HISS+SOC predicts that Au2MgSnTe4 in I-4, tetragonal has a calculated band gap of 0.4 eV. PBEsol gives In2NP in P3m1 (+1.5% biaxial strain in the (0001) plane, other dimensions held) a calculated band gap of 0.0 eV.